With DFT-HSE06, we obtain for a neutral Ga-on-N antisite (Ga<sub>N</sub>) (next to 1 Ga) in tetragonal Ca<sub>2</sub>InGaN<sub>2</sub> (calcium indium gallium nitride) (space group P4mm, No. 99) (pure-element reservoirs, 24-atom supercell) (remark: doubtful: it includes the strain energy of another functional's geometry) a defect formation energy of 4.2 eV. With r²SCAN+D3(BJ), we obtain for Li substituting for Si in orthorhombic SiSe2 (space group Ibam) (1 in 12) a net spin moment of the cell of 3 μB and a largest spin moment on one atom of 0.311 μB. Calculations on a (11-20) film of Ca2AgAuAs2 (about 9 Å thick, with Li for the outermost Ag) with DFT-r2SCAN yield an electron affinity of 3.1 eV. With SevenNet-l3i5 (machine-learned potential), we obtain for a neutral Se vacancy defect (Vac<sub>Se</sub>) (next to 2 Ni and 1 Rh) in trigonal RhNi<sub>3</sub>Se<sub>8</sub> (rhodium nickel selenide) (space group P-3m1, No. 164) (pure-element reservoirs, 36-atom supercell) (remark: doubtful: it includes the strain energy of another functional's geometry) a defect formation energy of 0.9 eV. With DFT-r2SCAN, we obtain for trigonal TiWCN (space group P3, No. 143) a lattice constant a of 5.133 Å and a lattice constant c of 5.686 Å. Calculations on the (110) cubic intermetallic AuSnBi surface (space group F-43m, No. 216) (7.2 Å thick film) with DFT-HSE06 yield a density of states within about 0.2 eV of the Fermi level of 0.217 states/eV per atom. Calculations on cubic BaSrHfZrO<sub>6</sub> (space group F-43m, No. 216) with DFT (LDA) (remark: doubtful: it includes the strain energy of another functional's geometry) yield an energy of mixing from Ba2HfZrO6 and Sr2HfZrO6 in the Fm-3m structure of 3.030 meV/atom. With PET-OMat-S (machine-learned potential), we obtain for monoclinic K<sub>2</sub>CaBr<sub>4</sub> (potassium calcium bromide) (space group C2/m, No. 12) an energy of formation of -2.0 eV per atom. With DFT-PBEsol, we obtain for Zr substituting for Cu in CuCNS (space group P63mc) (1 in 8) a net spin moment of the cell of 3 μB and a largest spin moment on one atom of 0.694 μB. Calculations on Zn substituting for Cu in CuHgF5 (space group C2/m) (1 in 4) with optPBE-vdW (remark: doubtful: it includes the strain energy of another functional's geometry) yield a substitution energy of -1.7 eV. With rev-vdW-DF2, we obtain for Cr3Ir (space group Pm-3n) a density of states within about 0.4 eV of the Fermi level of 1.406 states/eV per atom. With DFT-r2SCAN, we obtain for the (001) monoclinic Ir<sub>2</sub>O<sub>2</sub>F<sub>3</sub> surface (space group C2/c, No. 15) (13.6 Å thick film) a mean distance to the nearest neighbour of 1.964 Å, a distance between the film's outermost nuclei of 13.50 Å and a shortest distance between two atoms of 1.857 Å.